Task: estimate the PBE result for SrPbHf2O6 (Pmm2) (+1.5% biaxial strain in the (001) plane).
Answer: average in-plane stress (tensile positive) 4.289 GPa

Q: What does PET-OMat-S (machine-learned potential) give for W2RhCo5 (Amm2) (+2% biaxial strain in the (100) plane)?
A: The average in-plane stress (tensile positive) is 9.515 GPa.